crystal; system; theory; remark; C_Q (e²qQ/h) of ⁷¹Ga [MHz]; asymmetry parameter of the nuclear quadrupole interaction
a-InGaZnO₄ cooled at a rate of 3 × 10¹² K/s; "Ga atom (bonded to 5 O; 3.39 Å from the defect) at an O vacancy (charge 0; the missing O was bonded to 1 Ga and 2 Zn; nearest metals Ga at 1.4 Å, Zn at 1.8 Å, Zn at 1.9 Å, Ga at 2.9 Å and Ga at 3.0 Å)"; r²SCAN; "such values missed their lab check; a learned potential made the glass"; -5.8; 0.50